DFT results

Na2Cu2TeO6 (C2/m, #12) by PBE0+D4 → computed largest eigenvalue gap in the neighborhood of the Fermi level 4.690 eV, computed energy gap between occupied and unoccupied states 4.690 eV, largest single-site spin moment (m_max) 0.738 μB
ZrTiSi4 (Amm2), neutral Ti vacancy, 30-atom cell, from the pure elements by LDA (remark: doubtful: it includes the strain energy of another functional's geometry) → formation energy E_f 3.2 eV
ThAu2Al2 (P4/nmm, #129), lanthanum substitutional on thorium, 10% La by PBEsol → N(E) within ~0.4 eV of E_F 0.455 states/eV per atom
HfSn2S5Se, phosphorus substitutional on sulfur (site 3 of 5) in a sheet, 20% P by LDA → computed energy gap between occupied and unoccupied states 0.000 eV
Mg2Hg3STe4 (Cm, #8), neutral sulfur on the tellurium site (site 2 of 4), 30-atom cell, from the pure elements by LDA → formation energy E_f -0.6 eV
(11-20) PbSiC2 surface (R3m, #160), 10.2 Å film by PBE+D3 → workfunction 4.4 eV
GaAl4As4Sb (R3m, #160) by PET-MAD-S 1.6 (machine-learned potential) → shear modulus (VRH average) 37.49 GPa, E_VRH 94.14 GPa, elastic stiffness c11 120.2 GPa, elastic stiffness c12 39.99 GPa, elastic stiffness c13 31.52 GPa, elastic stiffness c33 131.5 GPa
Sn6As3I2Cl (C2/m, #12) by PBEsol → N(E) within ~0.4 eV of E_F 0.138 states/eV per atom
In2Ga3Sc3N8 (Pm, #6) by SevenNet-l3i5 (machine-learned potential) → enthalpy of formation -0.8 eV per atom
NbV2Si6 (C222, #21) by PET-OMAD-S (machine-learned potential) → shear modulus (VRH average) 128.3 GPa, E_VRH 308.0 GPa, Voigt-Reuss-Hill Poisson ratio ν_VRH 0.200, longitudinal wave speed c_L in a polycrystal 8.191 km/s, v_t (polycrystal) 5.015 km/s, Debye temperature from elastic constants 698.6 K
TaVC2 (P4/mmm, #123) by PBEsol → lattice parameter a 3.052 angstrom, c-axis lattice parameter 4.304 angstrom, volumetric mass density 10.60 g/cm³, avg. NN distance r_NN 2.152 angstrom, minimum nearest-neighbour distance 2.152 angstrom
Cd5S2SeTe2 (Cm, #8), neutral lithium in an interstitial position, 30-atom cell, from the pure elements by r2SCAN+D4 (remark: doubtful: it includes the strain energy of another functional's geometry) → formation energy E_f -0.4 eV
Rb4PCl (Pmn21) by PBEsol → shear modulus (VRH average) 3.59 GPa, E_VRH 9.51 GPa
(001) Ru2Pt surface (Immm, #71), 4.1 Å film by PBE → surface energy 2.9 J/m²
NbMoS4 (Cm, #8), tantalum substitutional on niobium, 25% Ta by r2SCAN+rVV10 (remark: doubtful) → N(E) within ~0.4 eV of E_F 0.400 states/eV per atom
BaLi2GeS4 (I-42m), (100) surface, 13.4 Å film by r2SCAN+D3(BJ) → valence band maximum below the vacuum level 6.4 eV
θ-Al2O3 (C2/m), (001) surface, 10.9 Å film by PBE+D3 → CBM depth below vacuum 3.8 eV [measured: Al2O3 (phase not stated): electron affinity = 1.92 eV]
Au (gold) (I4/mmm, #139), (100)-oriented surface, 15.2 Å film by RPBE (remark: doubtful: it includes the strain energy of another functional's geometry) → surface energy 0.7 J/m² [measured: Au (Fm-3m): mean surface energy = 1.35 J/m²]
(11-20) MgZn2O3 surface (P3m1, #156), 8.2 Å film by r2SCAN+D3(BJ)-ATM → CBM depth below vacuum 3.6 eV
alpha-cesium chloride (Pm-3m, #221), selenium substitutional on chlorine, 1 in 16 by LDA → computed largest eigenvalue gap in the neighborhood of the Fermi level 4.002 eV, computed energy gap between occupied and unoccupied states 0.000 eV [measured: undoped CsCl (CsCl type, Pm-3m): band gap = 8.3 eV (mostly low-temperature values)]
delta-WN (P-6m2) by PBE → enthalpy of formation -0.1 eV per atom [measured: formation enthalpy = -24.5 kJ/mol (δ, WC-type, 298 K)]
(10-10) RhCo surface (R-3m, #166), 5.3 Å film by PBEsol → surface energy 2.6 J/m²
(100) YPt2Ga2 surface (I4/mmm, #139), 4.1 Å film by PBE → surface energy 1.2 J/m²
(10-10) SnGe surface (P6_3mc, #186), 11.2 Å film, hydrogen-capped by LDA → valence band maximum below the vacuum level 4.5 eV
Mn2IrCoGe2 (P-6m2, #187) by PBEsol → lattice parameter a 4.148 angstrom, c-axis lattice parameter 5.170 angstrom, volumetric mass density 10.91 g/cm³, avg. NN distance r_NN 2.426 angstrom, minimum nearest-neighbour distance 2.395 angstrom
zinc-blende AlAs (F-43m), (110) surface, 10.0 Å film by WC → valence band maximum below the vacuum level 5.3 eV [measured: AlAs (F-43m): ionisation energy = 6 eV]
(100) C16 Al2Cu surface, 6.0 Å film by PET-OMAD-S (machine-learned potential) → surface energy 1.4 J/m²
HfTaSe4 (P-3m1, #164), arsenic substitutional on selenium (next to 3 Hf), 1 in 16 by r2SCAN+rVV10 → N(E) within ~0.4 eV of E_F 0.346 states/eV per atom
PaC2 (protactinium dicarbide), (001) film, about 9 Å thick, with Si for the outermost C by LDA (remark: doubtful) → N(E) within ~0.2 eV of E_F 0.505 states/eV per atom
Cd2SeTe (R3m, #160) by PBEsol → lattice parameter a 4.451 angstrom, c-axis lattice parameter 21.79 angstrom
MoSeTe (P-3m1, #164) by HSE06@PBE → computed lowest direct band-gap energy E_dir 1.830 eV
InAl2P3 (Pmm2, #25), neutral missing phosphorus atom (site 4 of 4), 24-atom cell by PBEsol+D3(BJ) (remark: doubtful) → total magnetization of the cell 0.057 μB, largest single-site spin moment (m_max) 0.011 μB